Calculated properties

Ar migration by the interstitial mechanism in ZrSi2 (Cmcm) (at rest Ar takes a site of Si and pushes that atom out) was studied in RPBE on rescaled r2SCAN geometries (remark: not checked against measurements; the small cell strains the saddle, raising its energy; reaching this path from the most stable site may cost more), where its migration barrier for diffusion along [100] (without zero-point energy) equals 0.70 eV and its migration barrier for diffusion along [100] (with zero-point energy from r2SCAN) equals 0.69 eV.